First-principles data

Within TASK, an O vacancy with added 2 H near the interface of HfO2/SiO2 on Si(001) (model 2) (0.0 Å into the Si from interface 1, the upper (001) face of Si against SiO2) (remark: one site in one model; shallow levels aren't counted) is found to have a charge state of lowest formation energy over the whole Si band gap of 0.00 e.
Within r2SCAN meta-GGA, an O atom (bonded to 2 Ga and 2 Zn; 3.67 Å from the defect) at interstitial H (charge -1; as a hydroxyl; nearest metals Ga at 2.5 Å, Zn at 2.5 Å, In at 3.0 Å, In at 3.0 Å and Ga at 3.0 Å) in amorphous In-Ga-Zn oxide (In:Ga:Zn = 1:3:6) (remark: such values missed their lab check; a learned potential made the glass; it may ionize in a larger cell; metals trap two of the electrons, and in HSE06 such forms are almost never as stable as charge +1) is found to have a ¹⁷O quadrupole coupling C_Q (eQV_zz/h) of 2.04 MHz and an electric field gradient asymmetry parameter of 0.30.
Within RPBE on r²SCAN geometries, Cd migration by the vacancy mechanism in Ni2Si (Pnma) (on Ni's site, paired with a vacancy of Ni, axes b < a < c, rich limits set by the pure elements or spontaneous vacancies, ignoring other compounds) (remark: the same calculation in r2SCAN missed its lab check; diffusion in real samples may be far faster) is found to have a Q with thermal equilibrium vacancies (Ni-rich limit) of 2.06 eV and a Q with thermal equilibrium vacancies (Si-rich limit) of 1.29 eV.
A Sr atom (bonded to 10 C, and to 3 O of the surface) of intact adsorbed SrCp2 on α-cristobalite SiO2 (101) with silanol number αOH = 4.9 nm⁻² (single silanols) (surface coverage 0.61 nm⁻²) was studied in r²SCAN+rVV10, where its minimum bond distance r_min(Sr–C) equals 2.78 angstrom, its longest Sr–C bond length equals 3.01 angstrom, its shortest Sr–O bond length to the surface equals 2.67 angstrom, its max. Sr-O bond length (adsorbate-substrate) equals 2.89 angstrom and its height relative to the topmost heavy atom of the surface before adsorption equals 1.4 angstrom.
Within PBEsol on HSE06 geometries, a vacant O site adjacent to a Sc substitutional on Hf in ferroelectric orthorhombic HfO2 (charge +2, spin 1/2, on the O site with 3 Hf at a mean 2.10 Å, about C1 symmetry, nucleus: Sc with 6 O at 2.05 to 2.26 Å, part of the defect, 2.26 Å from the atom with the most spin) (remark: not checked against measurements; the electron may be partly the host's own; the sign means little, as η is near 1) is found to have an e²qQ/h of ⁴⁵Sc of -32.0 MHz.
Within r²SCAN+rVV10, the band of the O-H stretch of weakly hydrogen-bonded OH bonded to Ga (one mode per cell) at the reacting site after the step H2O(g) → OH* + H* (at two bonded surface atoms (bare Ga and bare N)) on clean GaN(10-10) (1.3 nm² cell) (remark: the product may have lower forms) is found to have a mean length of the bonds involved in the stretch of 0.965 angstrom, a bond-parallel Cartesian force constant k∥ between the two bonded atoms of 48.6 eV/Å² and a HB length (H...N) of 2.59 angstrom.
V_N near the SiO2/GaN interface on the polar faces of GaN (distance from interface 2 5.9 Å, within GaN, (000-1) N-face in contact with SiO2) was studied in r2SCAN meta-GGA (remark: one site in one model; one charge is only metastable; the same calculation in HSE06 missed its lab check), where its E(+2/+1) − EV, with EV of GaN equals -0.11 eV, its E(+1/0) − EV, with EV of GaN equals 2.37 eV and its E(0/-1) − EV, with EV of GaN equals 2.52 eV.
Within r²SCAN+rVV10, the reaction PH3(g) + Cl* → PH2* + HCl(g) (exchange with a surface group; the two bonds swap partners) at a surface Sn atom next to Ge on Cl-covered Ge(001)-2×1 (2.56 nm² cell) (remark: not checked against measurements) is found to have an activation barrier relative to the adsorbed state of 0.76 eV, a ΔETS with reactants at infinite separation as reference of 0.46 eV, an Eb,rev referenced to the adsorbed products of 0.39 eV and an overall kinetic barrier for reaction and desorption (largest cumulative climb between any state and a later one) of 0.76 eV.
Within rev-vdW-DF2, the reaction Al(CH3)2(Cp)* → Al(CH3)2* + (Cp)* on Al/Cu-terminated η2-CuAl(001) (axes b < c < a) (remark: this method puts whole depositions too far uphill) is found to have a reaction energy for separately adsorbed reactants and products of -0.24 eV.
A Ga atom (neighbours O at 1.82, 1.84 and 1.91 Å; H at 1.60 Å; nearest metal Ga at 2.68 Å; 1.6 Å from the defect) at an O vacancy with two H 3.4 and 5.8 Å away (charge +2; as one H on metal and a hydroxyl; the missing O was bonded to 2 Ga and 1 Zn; the metals nearest to the vacant site are Ga at 1.7 Å, Ga at 2.0 Å, Zn at 2.2 Å, Ga at 3.3 Å and Zn at 3.4 Å) in amorphous GaZnO_x (Ga/Zn = 2/1) was studied in r2SCAN meta-GGA (remark: such values missed their lab check; a learned potential made the glass; includes a lasting rearrangement of the glass), where its ⁷¹Ga NMR quadrupolar coupling parameter C_Q equals 20.7 MHz and its electric field gradient asymmetry parameter equals 0.59.
an Al vacancy near the interface of pseudomorphic Al0.25Ga0.75N on GaN(0001) (in Al0.25Ga0.75N, 3.5 Å from interface 2 (GaN (000-1), N face, against Al0.25Ga0.75N), 4 N neighbours) was studied in r2SCAN meta-GGA (remark: one site in one model; the defect moves or rebonds away from this site; the same calculation in HSE06 missed its lab check), where its E(+3/0) − EV, with EV of GaN equals 0.09 eV.
Within r²SCAN+rVV10 on rev-vdW-DF2 geometries, an ordered monolayer of the phosphonic acid C11H25O3P (R-PO(OH)2 → RPO3H* + H*, R = undecyl, H* on a surface anion) on pristine (110) surface of rutile TiO2 (remark: this kind of calculation missed its lab check; sensitive to the slab's thickness; at one density or more, not every molecule is bonded to the surface; at one density or more, protons moved, so the layer isn't quite the equation's product) is found to have a most stable coverage by energy per molecule (among 2.61, 3.49 and 5.23) of 2.61 molecules/nm².
Within RPBE//rev-vdW-DF2, the elementary step MoOCl4* → MoCl4* + O* on the Si termination of Mo3Si(110) at 7.4 nm⁻² Cl precoverage (lateral cell area: 1.35 nm²) (remark: the layer rearranges into a higher form than its reference, and a lower one may exist; any barrier to entering the layer is left out) is found to have an apparent activation energy relative to the gas-phase reactant of 3.24 eV.
gaseous MeNO2 (name: nitromethane) was studied in binary-encounter-Bethe (BEB) theory on G0W0 levels//ωB97X-D3(BJ) (remark: not checked against measurements), where its electron-impact total ionization cross section (TICS) at 12 eV equals 0.0251 Å², its electron-impact total ionization cross section (TICS) at 15 eV equals 0.531 Å², its electron-impact total ionization cross section (TICS) at 20 eV equals 1.73 Å², its electron-impact total ionization cross section (TICS) at 30 eV equals 4.10 Å², its electron-impact total ionization cross section (TICS) at 50 eV equals 6.49 Å² and its electron-impact total ionization cross section (TICS) at 70 eV equals 7.30 Å².
Within DFT (PBEsol), monoclinic (P21/c) ZrO2 with Ba on 6.25% of the cation sites and Ta on 12.5% of the cation sites (stress-free, one quasi-random Zr26Ta4Ba2O64 cell) (remark: not checked against measurements) is found to have a one third of the trace of the optical dielectric tensor of 5.38.
Cl on O's site in amorphous Ga-Zn oxide (Ga:Zn = 1:1) (at an O site originally bonded to Ga at 1.83 Å, Ga at 1.88 Å, Zn at 1.99 Å) was studied in DD-PBE0 (remark: a learned potential made the glass; not checked against measurements; one site in one model; includes a lasting rearrangement of the glass), where its reaction energy for filling the oxygen vacancy with ½Cl2 (charge state 0 → +1, Fermi level at the CBM, negative if favorable) equals -1.29 eV.